DFT results

compound & space group & theory & remark & result \\
\hline
Ge1 P1 Rb3 Se7 & P$\bar{1}$, no. 2 & r²SCAN+rVV10 & - & distance to the next valence band 0.00 eV \\
TlBa2InO5 & Ima2 & DFT (r2SCAN) & - & volume 17.3 Å³ per atom \\
Ag1 Bi1 Cl6 Li2 & R3, no. 146 & DFT (r2SCAN) & - & distance to the next valence band 0.12 eV \\
Cu3 Hf2 Ni2 & C2/m, no. 12 & DFT (r2SCAN) & - & width of hyperbolic range 0.00 eV; mean interband ε2 from 800 to 2500 nm 44 \\
Co1 Cu3 Zr4 & Pmm2, no. 25 & DFT (r2SCAN) & - & net magnetic moment 0.00 μB per atom \\
CuTaS3 & P21/m & r²SCAN+rVV10 shifted to the HSE06 gap & - & refractive index at long wavelengths 3.34; electronic permittivity 11.2; refractive index at 589 nm 3.15; birefringence at long wavelengths 0.739; birefringence at 589 nm 0.661; onset of direct absorption at 1 per μm 0.99 eV \\
Ag7 In1 Sr2 & P$\bar{4}$m2, no. 115 & DFT (r2SCAN) & - & field gradient Vzz (Sr) 2.55 ×10²¹ V/m²; field gradient's asymmetry (Sr) 0.47; quadrupole coupling size (Sr) 18.8 MHz; highest NQR line (Sr) 3.07 MHz; field gradient Vzz (In) -7.95 ×10²¹ V/m²; field gradient's asymmetry (In) 0.00 \\
Ta5Fe & P4/mmm & DFT (r2SCAN) & - & sizes of spin moments (with spin-orbit coupling, Fe) 1.74 μB \\
Eu1 Mg1 Na2 Sb2 & Pmc2$_1$, no. 26 & r²SCAN+rVV10 & - & field gradient Vzz (Eu) 6.12 ×10²¹ V/m²; field gradient's asymmetry (Eu) 0.43; quadrupole coupling size (Eu) 134 MHz; highest NQR line (Eu) 38.8 MHz; field gradient Vzz (Mg) -0.89 ×10²¹ V/m²; field gradient's asymmetry (Mg) 0.87 \\
Co1 O12 P4 & P$\bar{1}$, no. 2 & r²SCAN+U & - & mean Bader basin volume (Co) 7.4 Å³; mean Bader basin volume (P) 2.9 Å³; mean Bader basin volume (O) 16.0 Å³ \\
LiFeGe2O6 & C2/c & r²SCAN+U & - & electrons per atom (filled shells, O 2p) 5.1; band centre from the valence band top (filled shells, O 2p) -2.60 eV \\
Mg5Rh4Ga2 & P-1 & DFT (r2SCAN) & - & interband ε2 (3 eV) 10; interband ε2 (5 eV) 6.7 \\
Pd4 Sb3 Sr2 Zn1 & P$\bar{4}$m2, no. 115 & DFT (r2SCAN) & - & states at Fermi level with spin-orbit coupling 0.40 per eV per atom \\
Ba1 Ga1 In4 & Cmcm, no. 63 & DFT (r2SCAN) & - & plasma frequency 4.58 eV; rms Fermi velocity 7.07 ×10⁵ m/s; resistivity times mean free path 18.1 ×10⁻¹⁶ Ω m²; lowest plasma frequency 4.14 eV; highest plasma frequency 4.88 eV; resistivity times mean free path along best axis 16.9 ×10⁻¹⁶ Ω m² \\
C$_{16}$H$_{12}$FeN$_8$ & C2/c, no. 15 & r²SCAN+rVV10 & - & distance to the next valence band 0.08 eV \\
Bi1 Mg2 O6 Zr1 & R3, no. 146 & DFT (r2SCAN) & - & quadrupole coupling size (Zr) 25.5 MHz; highest NQR line (Zr) 7.65 MHz \\
In5 Mg2 Pd1 & Cmcm, no. 63 & DFT (r2SCAN) & - & interband ε2 (0.5 eV) 102; interband ε2 (0.75 eV) 111; interband ε2 (1 eV) 95; interband ε2 (1.25 eV) 74; interband ε2 (1.5 eV) 45; interband ε2 (2 eV) 21 \\
La4Co3 & R-3m & DFT (r2SCAN) & metallic, and in good metals electrons carry most of the heat & bulk over shear modulus 2.19; longitudinal sound speed 3.19 km/s; transverse sound speed 1.70 km/s; mean sound speed 1.90 km/s; Debye temperature 193 K; minimum lattice thermal conductivity 0.43 W/(m K) \\
C4 Ca3 O12 Pb1 & R32, no. 155 & DFT (r2SCAN) & - & hole mass (in the ab plane) 4.6 m_e; hole mass (along c) 8.4 m_e \\
Co1 Hf2 Mn1 & Fm$\bar{3}$m, no. 225 & DFT (r2SCAN) & - & permittivity at 633 nm (ε1) 5.7; permittivity at 633 nm (ε2) 19 \\
Mg4BiSbN & Cmcm & DFT (r2SCAN) & - & volume 19.8 Å³ per atom \\
Al5 Ba2 Zn3 & P$\bar{4}$m2, no. 115 & DFT (r2SCAN) & - & formation energy -0.26 eV per atom \\
Ge2 Rh3 Y1 & P6$_3$/mmc, no. 194 & DFT (r2SCAN) & - & mean Bader basin volume (Y) 14.1 Å³; mean Bader basin volume (Rh) 17.9 Å³; mean Bader basin volume (Ge) 15.0 Å³ \\
Pd13Te2 & P-1 & DFT (r2SCAN) & - & states at the Fermi level per eV per atom of its element (Pd 4d) 0.61; states at the Fermi level per eV per atom of its element (Te 5s) 0.083; states at the Fermi level per eV per atom of its element (Te 5p) 0.43 \\
Cs2CdSnCl6 & Fm-3m & r²SCAN+rVV10 & - & mean electron effective mass 0.33 electron masses \\
C$_7$H$_7$N$_{13}$O$_7$ & P$\bar{1}$, no. 2 & r²SCAN+rVV10 & - & formation energy -0.12 eV per atom \\
Co1 Ge1 Mn1 & P$\bar{6}$2m, no. 189 & DFT (r2SCAN) & - & shear modulus 59.7 GPa; Young's modulus 157 GPa; Poisson ratio 0.32; density 7.86 g/cm³; hydrostatic bulk modulus 141 GPa; universal anisotropy index 1.1 \\
NbCr3Ga2C2 & P3m1 & DFT (r2SCAN) & - & electrons per atom (filled shells, Ga 4p) 2.2; band centre from the Fermi level (filled shells, Ga 4p) -3.22 eV; electrons per atom (filled shells, C 2p) 3.3; band centre from the Fermi level (filled shells, C 2p) -4.55 eV \\
Al3 C3 Hf4 W2 & C2/c, no. 15 & DFT (r2SCAN) & - & mean Bader basin volume (Hf) 13.6 Å³; mean Bader basin volume (W) 18.5 Å³; mean Bader basin volume (Al) 18.0 Å³; mean Bader basin volume (C) 11.5 Å³ \\
Pd1 Pt2 Rh1 & R$\bar{3}$m, no. 166 & DFT (r2SCAN) & - & electrons per atom (filled shells, Rh 4d) 8.1; band centre from the Fermi level (filled shells, Rh 4d) -2.82 eV; electrons per atom (filled shells, Pd 4d) 9.3; band centre from the Fermi level (filled shells, Pd 4d) -2.68 eV; electrons per atom (filled shells, Pt 5d) 8.9; band centre from the Fermi level (filled shells, Pt 5d) -3.51 eV \\
CuPt2RhO6 & Cmmm & r²SCAN+U & - & sizes of spin moments (with spin-orbit coupling, Cu) 0.63 μB; sizes of spin moments (with spin-orbit coupling, Rh) 0.28 μB; net spin moment (with spin-orbit coupling) 1.39 μB per formula unit \\
Cd2 Rb2 S1 Te2 & C2/m, no. 12 & r²SCAN+rVV10 & - & mean Bader charge (Rb) 0.80 e; mean Bader charge (Cd) 0.67 e; mean Bader charge (Te) -0.88 e; mean Bader charge (S) -1.19 e \\